Calculated properties

r2SCAN gives Ir2MgSi2 (I4/mmm) a N(EF) of 0.36 per eV per atom.
r2SCAN predicts that RhAcK2O5 (Immm) has a Vzz at the Ac nucleus of 34.9 ×10²¹ V/m² and an electric field gradient asymmetry η at the actinium nucleus of 0.89.